DFT results

DFT-PBEsol predicts that BaHf2O5 [C2/m] (+0.75% uniaxial strain along [010]) has an E(ε) − E(0) of 0.599 meV per atom and a stress along the uniaxial loading direction (positive for tension) of 1.827 GPa.
PW91 predicts that a 2D form of TiSnS4 (both in-plane lattice constants changed by +2.4%) has an E(ε) − E(0) of 10.29 meV per atom and an average in-plane stress (tensile positive) of 1.755 N/m.
DFT-PBE gives orthorhombic HfTa2ZrSi4 [Pmm2, #25] (+2% biaxial (001) strain at constant perpendicular cell length) (remark: doubtful) an E(ε) − E(0) of 14.60 meV per atom.
PET-OMat-S+D3(BJ) (machine-learned potential) predicts that hexagonal WSSe [P-6m2, #187] (+3% (0001) biaxial strain) has an E(ε) − E(0) of 25.32 meV per atom and a half-trace of the in-plane stress tensor (compression negative) of 6.904 GPa.